DFT results

Cu6HfTaTe7I in R3m / r²SCAN+rVV10 / binding energy of a hydrogen-like acceptor: 83.1 meV / orbital radius of a hydrogen-like acceptor: 10.1 Å / static permittivity that screens a point charge: 8.6